Calculated properties

the reaction Si3H8* → SiH3SiHSiH3* + H* on Si-terminated IrSi(011) (axes b < a < c) precovered with 2.5 CH2CHCH2 per nm² (surface cell area 1.57 nm²) was studied in r2SCAN+rVV10//rev-vdW-DF2 (remark: the same calculation in rev-vdW-DF2 missed its lab check on clean surfaces' barriers; the layer rearranges into a higher form than its reference, and a lower one may exist; an adsorbate has partly split), where its transition-state energy relative to the separately adsorbed products equals 2.51 eV.

P on Ge's site near the interface of pseudomorphic Si0.5Ge0.5 on Si(001) (3.5 Å into the Si0.5Ge0.5 from interface 1) was studied in HSE06 (remark: one site in one model; shallow levels aren't counted), where its q (E_VBM ≤ E_F ≤ E_CBM, Si0.5Ge0.5) equals 1 e.

The band of the bend of OH bonded to Si (mixed with the Si-O stretch of OH bonded to Si; motion of the slab's own bonds; one mode per cell) at the reacting site before the step O-H* + RuCp2 → O-Ru(C5H5)* + CpH on α-cristobalite SiO2(101) with 4.9 single silanols per nm² (1.6 nm² cell) was studied in PBEsol (remark: not checked against measurements; rough, from few k-points), where its total in-plane IR intensity per cell (both components added) equals 110 km/mol.

Within PBEsol (partly with r2SCAN force constants) + T-matrix, C replacing Be (CBe) in wurtzite beryllium oxide (q = -4, off-site relaxation to a geometry resembling C_i + neighboring vacancy) (remark: not checked against measurements; the defect's scattering is probably a little low; a charged defect's resonance can depend on the cell's size) is found to have a lowest resonance frequency of phonon scattering from scattering phase shifts, sharp and broad resonances alike of 5.4 THz.

The Ca–Si complex (CaGa–SiGa) in beta-gallium oxide (charge +1, spin 1/2, on the Ga site with 4 O at a mean 1.84 Å and the Ga site with 6 O at a mean 2.00 Å, about C1 symmetry, nucleus: Ga with 6 O at 1.93 to 2.06 Å, 2.06 Å from the atom with the most spin) was studied in r2SCAN on HSE06 geometries (remark: the isotropic part lacks core polarization; in a test radical the isotropic part was over 25% off the all-electron value), where its ⁶⁹Ga isotropic hyperfine coupling equals -45.5 MHz and its axial hyperfine coupling constant b of ⁶⁹Ga (with A∥ = a + 2b) equals -0.65 MHz.

Within r2SCAN, an O atom (bonded to 1 In, 1 Ga and 2 Zn; to 1 In, 1 Ga and 1 Zn without the defect; 2.81 Å from the defect) at an O vacancy holding one H (charge -1; as H on metal; the missing O was bonded to 2 In, 1 Ga and 1 Zn; nearest metals In at 1.8 Å, In at 2.2 Å, Ga at 2.4 Å, Zn at 2.8 Å and Zn at 3.4 Å) in amorphous mixed oxide of indium, gallium and zinc in the atomic proportions 2:1:3 (remark: not checked against measurements; a learned potential made the glass; it may ionize in a larger cell; metals trap two of the electrons, and in HSE06 such forms are almost never as stable as charge +1; includes a lasting rearrangement of the glass; without the cell's charged background, about 0.2 eV higher per unit of positive charge; with the core hole its sign may differ) is found to have an initial-state chemical shift of the O 1s binding energy from its mean in the defect-free film of -0.40 eV and an O 1s binding energy shift in the initial-state approximation, relative to the same atom without the defect of -0.12 eV.

Within PBEsol on r2SCAN geometries, In diffusion by exchange with a vacancy in niobium nitride [P-6m2, #187] (replacing nitrogen, with a nitrogen-site vacancy as its partner) (remark: not checked against measurements) is found to have an E_b(solute–vacancy), with E_b > 0 for attraction of 0.67 eV.

Within r2SCAN+rVV10 on rev-vdW-DF2 geometries, an ordered monolayer of the thiol C4H10S (R-SH → RS* + ½ H2, R = butyl) on clean tetragonal W2N(001) with the β-Mo2N structure (Γ = 5.46 molecules nm⁻², 1/cell) (remark: not checked against measurements; the uncoated surface has a lower, rebuilt form) is found to have a reaction energy per molecule relative to the uncoated surface and gas-phase molecules (negative = favorable) of -2.67 eV.

Within LAK with a full core hole on r2SCAN geometries, an O atom (of a hydroxyl; neighbours Zn at 2.14 Å (which has 5 O), In at 2.17 Å (6 O), In at 2.22 Å (6 O); H at 0.980 Å; 0.98 Å from the defect) at interstitial H (charge +1; as a hydroxyl; nearest metals In at 2.6 Å, In at 2.6 Å, Zn at 2.7 Å, Zn at 2.8 Å and Zn at 3.0 Å) in a-InZnO (In:Zn = 2:1) (remark: such values missed their lab check; a learned potential made the glass; includes a lasting rearrangement of the glass) is found to have a chemical shift of the O K absorption edge onset vs. the same atom with the defect absent of 2.10 eV and an O K-edge XAS centroid shift vs. the same atom in the defect-free structure of 0.90 eV.

One HCl molecule in amorphous TiSi2O6 (at one cell's bottleneck, in a ring of 3 Ti, 4 Si and 7 O atoms, centred 2.14 Å from the nearest atom of the undisturbed glass, closest contact H to O 1.67 Å) was studied in transition-state theory on r2SCAN+rVV10 (remark: not checked against measurements; a learned potential made the glass; for the intact gas, which may also react with the glass; uncertain by an order of magnitude or more; a real film may be far more permeable), where its cell-specific log10 permeability (mol/(m s Pa), dilute gas, T = 200 °C) equals -27.2, its cell-specific log10 permeability (mol/(m s Pa), dilute gas, T = 400 °C) equals -23.8 and its cell-specific log10 permeability (mol/(m s Pa), dilute gas, T = 900 °C) equals -20.2.

Within RPBE on rescaled PBEsol geometries, the step edge parallel to [0001] between (10-10) terraces of cobalt [P63/mmc, #194] (vicinal surface: (4-1-30), unreconstructed, step height: one layer, terrace width: 8.6 Å, terrace termination: short d_12, edge termination: lowest PBEsol energy, min. CN: 7 (Co)) (remark: such dipoles came out smaller than the few measured ones) is found to have a step-induced dipole moment μ per edge repeat (μ > 0 lowers the work function) of 0.171 D.

Within r2SCAN-D4/SMD//B3LYP-D4, the aqueous cleavage of the Zn-O bond of Zn(OH)(H2O)2-OZn(OH)(H2O)2 (a cluster model of an oxide of In, Ga, Zn or Sn, such as IGZO or ITO) by HO2⁻ (keeping its O-O bond) (3 added explicit waters, c(etchant) = 1 mol/L, via initial addition of the new group to the metal) (remark: this method missed its lab check; the change with temperature is unreliable; the metal has fewer neighbors than in many solids, so may react far more easily than its film; the metal may hold too few waters; ωB97M-V's barriers on metals are below measured ones; forms with a further bridge, which can be much lower, were left out) is found to have a log10 of the reaction rate per bond in 1/s from the Eyring equation at 80 °C with 1 M etchant of 8.8.

Pt replacing Al (PtAl) in alpha-alumina [R-3c, #167] (spin magnetic moments of 1 and 2 μB in charge states 0 and -1, respectively) was studied in DD-r2SCAN, where its (-1/0) CTL above the VBM equals 5.54 eV and its (-1/0) CTL below the CBM equals 4.61 eV.

missing O atom near the interface of amorphous ZrO2 with amorphous SiO2 (distance to interface 2 = 1.3 Å, in a-ZrO2, Zr coordination number 3) was studied in r2SCAN (remark: one site in one model; a metastable level in HSE06; the defect moves or rebonds away from this site; a nearby site is lower; a lower state of another sort isn't counted; a lower structure may be missing; the same calculation in HSE06 missed its lab check), where its trap energy E_T − E_V for the +2/+1 transition, with respect to the a-ZrO2 valence band equals 2.92 eV.

Within a mean-field microkinetic model on rev-vdW-DF2 (worse than guessing on published processes), thermal ALD of Ir on Ir(211) from Ir(CH2CHCHCH2)Cp, then O3, then H2 (doses: 10 Pa for 2 s then 100 Pa for 10 s then 100 Pa for 10 s, with 5 s purges) (remark: this model missed its lab check; every site acts as a step edge in the model; the precursor already loosens a ligand as it lands; the model has no sink for the precursor's carbon, so any that stays limits growth; etching; that may be false, as this functional puts deposition too far uphill; the outcome rests on a by-product's vapour pressure, which is very unsure; etching may be this functional's error) is found to have a net growth per cycle (GPC) of Ir at 400 °C of -1.1 atoms/nm².

The Y–Cu complex (Y_Hf–Cu_i) in m-hafnium oxide (charge +1, spin 1/2, about C1 symmetry, nucleus: Hf with 7 O at 2.05 to 2.20 Å and 1 Cu at 2.55 Å, 2.55 Å from the atom with the most spin) was studied in HSE06 (remark: hardly checked against measurements for such a metal; the isotropic part lacks core polarization), where its principal component of A(¹⁷⁷Hf) with the smallest absolute value equals -5.02 MHz, its intermediate-magnitude principal value of the ¹⁷⁷Hf hyperfine tensor equals -5.36 MHz and its largest-magnitude principal value of the ¹⁷⁷Hf hyperfine tensor equals -6.11 MHz.

a freestanding (010)-oriented ZrO2 thin film 4 cation layers thick, cut from the ferroelectric orthorhombic Pca2_1 phase (polar axis ∥ c, surface O-to-F exchange (2 F per O) at a coverage of 2 exchanged O per 27 Å² on each face) was studied in HSE06 on r2SCAN+rVV10 geometries (remark: not checked against measurements; the bare film is only metastable; it may have no barrier to the lower form; only metastable), where its ΔE_rxn per O exchanged for 2 F (clean-slab reference, HF consumed, H2O formed, negative if favored) equals -2.266 eV and its ionization potential change ΔI compared with the bare slab (bulk valence band top to vacuum level, both faces averaged) equals 1.31 eV.

Within B3LYP-D4/C-PCM, the fifth intermediate in the aqueous cleavage of the Si-O bond of Si(NH2)2(OH)-OSiH3 (a cluster model of silicon oxynitride) by H3PO4 with H3O⁺ (3 further explicit waters, etchant at 1 mol/L, its parts already together, associative path; at this point: adduct) is found to have a Si(central)–O(leaving) bond length of 1.712 Å.

the gas-phase reaction of Ir(hfac)(CO) with CH3CH2I to give Ir(C2H5)(hfac)I(CO) (hfac: hexafluoroacetylacetonate) was studied in ωB97M-V//ωB97X-D3(BJ) (remark: this method missed its lab check on activation energies; backside and radical paths weren't searched), where its activation enthalpy at 298 K relative to the separated reactants on the singlet surface equals -64.7 kJ/mol.

aqueous Si–O hydrolysis (cluster: Si(OH)3-OSi(OH)2F, model for: SiO2, reagent: H2O, assisting species: H3PO4) (3 additional explicit H₂O, etchant at 1 mol L⁻¹, associative reaction path) was studied in r2SCAN-D4/SMD//B3LYP-D4 (remark: this method missed its lab check), where its ΔG‡ at 25 °C (maximum rise in G from the reactants or any prior minimum) equals 59.7 kJ/mol and its log10 of the reaction rate per bond in 1/s from the Eyring equation at 25 °C with 1 M etchant equals 2.3.

Within rev-vdW-DF2, the band of the skeletal bend at C bonded to three C and Ru (the 3rd highest in wavenumber of 3 such; 2 modes per cell) at the reacting site after the step Ru(dmbd)(CO)3 → Ru(dmbd)(CO)2* + CO* (dmbd = 2,3-dimethylbutadiene) on clean (110) surface of tungsten (cell area 1.1 nm²) (remark: not checked against measurements; the product may have lower forms) is found to have an absolute IR intensity A per cell (E-field perpendicular to the surface) of 1.1 km/mol.

Within r2SCAN with semicore states, an O atom (bonded to 3 In and 1 Zn at 2.04 to 2.31 Å) in amorphous In-Ga-Zn oxide (In:Ga:Zn = 5:1:6) (defect-free, quenched sample 6) (remark: such values missed their lab check; a learned potential made the glass) is found to have a ¹⁷O quadrupole coupling constant (C_Q) of 2.83 MHz.

Ni(tmeda)(CH3)Cl adsorbed on Al-terminated NiAl(100) (tmeda: tetramethylethylenediamine) was studied in r2SCAN+rVV10//rev-vdW-DF2 (remark: the same calculation in rev-vdW-DF2 missed its lab check; a bond is so stretched that an adsorbate may be little more than its pieces), where its E_form (ref. Ni(s), CH4(g), NH3(g), HCl(g), H2(g)) equals 3.22 eV.

Within r2SCAN+rVV10, the reaction B-C + HBr → B-Br + H-C of one molecule with one B-C bond in amorphous SiBCN with 8 at.% H (Si28B24N54C8H10 model) (at one 1.55 Å bond picked as typical, with the attacked B bonded to 2 N and 1 C, and the leaving C to 2 B and 2 Si at angles of 99°, 111° and 118° to the bond, in the product) (remark: the glass is a bond-switching model; the molecule splits at another bond first) is found to have a B–C distance for the scissile bond (attacked to departing atom) of 2.62 Å, a distance from the molecule-derived Br to the attacked B site of 1.94 Å, a separation between the incoming molecule's Br and the transferred H of 2.96 Å and a separation between the departing carbon and the hydrogen being transferred of 1.06 Å.

Within r2SCAN, the C–F complex (CSi–FC) in 4H-silicon carbide (4H polytype, charge -3, on the Si site with 4 C at 1.89 to 1.90 Å, atom: F with 1 C at 1.42 Å, part of the defect) is found to have a net Bader charge on F in the ground state of -0.67 e.

The reaction Si-C + CH3OH → Si-OCH3 + H-C of one molecule with one Si-C bond in amorphous organosilicate dielectric (SiCOH) with a CH2 bridge fraction of 0.25 (model composition Si32C16O48H32) (at the bond with the lowest TS energy found) was studied in r2SCAN on r2SCAN+rVV10 geometries (remark: barely checked against measurements; the glass is a bond-switching model; probably about 0.2 eV too low, to judge by coupled cluster on molecules), where its barrier height from the molecule's lowest-energy configuration adjacent to the bond equals 1.76 eV.

Ru(acac)3 on the Si-covered Ru(0001) surface (Si coverage 15.7 nm⁻²) (1.59 nm² cell, acac: acetylacetonate) was studied in optB88-vdW//rev-vdW-DF2 (remark: the same calculation in rev-vdW-DF2 missed its lab check on clean surfaces; the search may have missed a lower arrangement of the layer), where its adsorbate binding energy (negative = attractive) equals -1.40 eV.

Within TASK on r2SCAN geometries, InGaZnO4 (space group R3m) with 6.25% Pb substitution on the Zn sublattice (7.7×10²⁰ cm⁻³) (crystal with separate Ga and Zn layers, neutral dopants in a periodic supercell, undoped r2SCAN lattice parameters, C_s site symmetry, without SOC) (remark: not checked against measurements; the conduction band edge is ill-defined) is found to have a doping-induced shift of the lowest level of the split conduction band edge of -1.502 eV, a spectral weight of the lowest level of the split conduction band edge of 19 %, a ΔE of the second-lowest split CBM level (doped minus undoped) of 0.240 eV and a spectral weight of the second-lowest sublevel of the split CBM of 80 %.

Within ωB97M-V/C-PCM//B3LYP-D4, the reaction HF + SiF3(CH2NH2) → CH3(NH2) + SiF4 in aqueous solution (undissociated species, c = 1 mol/L, pure H2O as implicit solvent only) (remark: checked against only a few measurements) is found to have a reaction free energy at 25 °C of -115.6 kJ/mol.

H diffusion in bulk hcp Ti was studied in RPBE (remark: the same calculation in r2SCAN missed its lab check), where its migration barrier of interstitial H equals 0.47 eV.

Within HSE06, N on Si's site near the interface of pseudomorphic Si0.75Ge0.25 on Si(001) (d = 0.3 Å into Si from interface 1, 4 bonded Si neighbours) (remark: one site in one model; this method missed its lab check; includes rebonding) is found to have a vertical transition level relative to the valence band maximum of Si0.75Ge0.25, q = +1 → 0 of 0.49 eV, a Franck-Condon relaxation energy in charge state 0 after the vertical transition from +1 of 0.36 eV, a vertical transition level relative to the valence band maximum of Si0.75Ge0.25, q = 0 → +1 of -0.26 eV, a Franck-Condon relaxation energy in charge state +1 after the vertical transition from 0 of 0.39 eV and a ΔQ (+1/0) of 5.4 amu^½ Å.

Within HSE06, an interstitial Co atom (Co_i) in trigonal tellurium (remark: this charge state isn't settled) is found to have a r_min(Co–Te), charge state q = +1 of 2.62 Å.